1. intermediate 2 of the Si(OSiH3)2(OH)-OSiH3 + HF2⁻ reaction in water (Si–O scission, cluster model of SiO2), 3 further explicit waters, etchant at 1 mol/L, associative path; at this point: adduct: B3LYP-D4/C-PCM distance between the central Si and the leaving O 1.898 angstrom, Si–F bond distance (new bond) 1.706 angstrom, angle subtended at the central atom by the added group and the leaving group 177 °
2. third intermediate in the aqueous cleavage of the Si-O bond of Si(OSiH3)2(OH)-OSiH3 (a cluster model of SiO2) by HF with HCl, 3 further explicit waters, etchant at 1 mol/L, its parts already together, associative path; at this point: adduct: B3LYP-D4/C-PCM distance between the central Si and the leaving O 1.967 angstrom, Si–F bond distance (new bond) 1.692 angstrom, angle subtended at the central atom by the added group and the leaving group 177 °
3. the transition state of the gas-phase reaction Si(CH3)3(OCH3) + cyclo[NHSiH2NHSiH2] → Si(CH3)3(NHSiH2NHSiH2OCH3), singlet path; second reactant: a molecular model of a silazane ring of two Si; surface modeled: silicon nitride: ωB97X-D3(BJ) r_Si–O (forming bond) 1.78 angstrom, MBO of the forming Si–O bond 0.72
4. gaseous SiH3OCH(CH2N(CH3)2)(CH3): PBE0-D3(BJ) r(Si–O) 1.66 angstrom, r(Si–H) 1.49 angstrom
5. first intermediate in the aqueous cleavage of the Si-O bond of SiH2(OH)-OSiH3 (a cluster model of hydrogen silsesquioxane) by HF with H3O⁺, 3 further explicit waters, etchant at 1 mol/L, its parts already together, associative path; at this point: adduct: B3LYP-D4/C-PCM distance between the central Si and the leaving O 1.690 angstrom, Si–F bond distance (new bond) 1.700 angstrom, angle subtended at the central atom by the added group and the leaving group 95 °
6. the second transition state in the aqueous cleavage of the Si-O bond of Si(OH)-O at a bridgehead of the cage Si(OSiH2O)3SiH (a cluster model of SiO2) by HF with H3O⁺, 3 further explicit waters, etchant at 1 mol/L, its parts already together, associative path; at this point: Si-O breaks and H transfer: B3LYP-D4/C-PCM distance between the central Si and the leaving O 1.892 angstrom, imaginary frequency magnitude 501 cm^-1
7. first intermediate in the aqueous cleavage of the Si-O bond of Si(OH)F2-OH by HF, 3 further explicit waters, etchant at 1 mol/L, associative path; at this point: adduct: B3LYP-D4/C-PCM distance between the central Si and the leaving O 1.686 angstrom
8. the second transition state in the aqueous cleavage of the Si-O bond of Si(OSiH3)3-OSiH3 (a cluster model of SiO2) by F⁻, 3 further explicit waters, etchant at 1 mol/L, associative path; at this point: Si-O breaks: B3LYP-D4/C-PCM distance between the central Si and the leaving O 2.420 angstrom, imaginary frequency magnitude 164 cm^-1
9. the intermediate in the aqueous cleavage of the Si-O bond of Si(CH3)3-OSiH3 (a cluster model of a low-k organosilicate) by HO2⁻ (keeping its O-O bond), 3 further explicit waters, etchant at 1 mol/L, associative path; at this point: adduct: B3LYP-D4/C-PCM distance between the central Si and the leaving O 1.881 angstrom
10. first intermediate in the aqueous cleavage of the Si-O bond of Si(OH)2F-OSiH3 (a cluster model of SiO2) by acetic acid, 3 further explicit waters, etchant at 1 mol/L, associative path; at this point: adduct: B3LYP-D4/C-PCM distance between the central Si and the leaving O 1.653 angstrom
11. the third intermediate in the aqueous cleavage of the Si-O bond of Si(OSiH3)2(NH2)-OSiH3 (a cluster model of silicon oxynitride) by H3PO4, 3 further explicit waters, etchant at 1 mol/L, associative path; at this point: adduct: B3LYP-D4/C-PCM distance between the central Si and the leaving O 1.709 angstrom
12. the intermediate in the aqueous cleavage of the Si-O bond of Si(OH)2-O in the ring Si(OH)2O(Si(OH)2O)3 (a cluster model of SiO2) by F⁻, 3 further explicit waters, etchant at 1 mol/L, associative path; at this point: adduct: B3LYP-D4/C-PCM distance between the central Si and the leaving O 1.669 angstrom, Si–F bond distance (new bond) 1.752 angstrom, angle subtended at the central atom by the added group and the leaving group 90 °
13. the second transition state in the aqueous cleavage of the Si-O bond of Si(OH)F2-OSiH3 (a cluster model of SiO2) by H3PO4 with H3O⁺, 3 further explicit waters, etchant at 1 mol/L, its parts already together, associative path; at this point: H transfer: B3LYP-D4/C-PCM distance between the central Si and the leaving O 1.832 angstrom, imaginary frequency magnitude 467 cm^-1
14. third intermediate in the aqueous cleavage of the Si-O bond of Si(CH3)(OH)2-OSi(OH)3 (a cluster model of a low-k organosilicate) by HF with H3O⁺, 3 further explicit waters, etchant at 1 mol/L, its parts already together, associative path; at this point: adduct: B3LYP-D4/C-PCM distance between the central Si and the leaving O 2.029 angstrom, Si–F bond distance (new bond) 1.695 angstrom, angle subtended at the central atom by the added group and the leaving group 173 °
15. first transition state in the aqueous cleavage of the Si-O bond of Si(OH)3-OSn(OH)3 (a cluster model of a silicate of Sn) by HF2⁻, 3 further explicit waters, etchant at 1 mol/L, associative path; at this point: Si-F forms: B3LYP-D4/C-PCM distance between the central Si and the leaving O 1.628 angstrom, imaginary frequency magnitude 152 cm^-1, length of the partially formed Si-F bond 2.078 angstrom, angle of the bond being formed to the leaving-group bond 87 °
16. second transition state in the aqueous cleavage of the Si-O bond of SiF2-O in the ring SiF2O(SiH2O)3 (a cluster model of SiO2) by HF, 3 further explicit waters, etchant at 1 mol/L, associative path; at this point: Si-O forms: B3LYP-D4/C-PCM distance between the central Si and the leaving O 1.672 angstrom, imaginary frequency magnitude 86 cm^-1, length of the partially formed Si-O bond 3.010 angstrom, angle of the bond being formed to the leaving-group bond 178 °